Calculated properties

crystal  space group  functional  result
Ca3Ti2O7  Cmc21  r2SCAN meta-GGA  mean Bader charge (Ca) 1.59 e; mean Bader charge (Ti) 2.33 e; mean Bader charge (O) -1.35 e
strontium nickel silicide (Sr₂NiSi)  R3m, no. 160  r²SCAN+rVV10  mean Bader charge (Sr) 0.91 e; mean Bader charge (Ni) -0.88 e; mean Bader charge (Si) -0.94 e
C₁₃H₁₆O₄  P1̄, no. 2  r²SCAN+rVV10  mean Bader charge (C) 0.26 e; mean Bader charge (H) 0.09 e; mean Bader charge (O) -1.19 e
francium sodium gallium fluoride (Fr₂NaGaF₆)  R3̄m, no. 166  r2SCAN meta-GGA  mean Bader charge (Fr) 0.94 e; mean Bader charge (Na) 0.91 e; mean Bader charge (Ga) 2.17 e; mean Bader charge (F) -0.83 e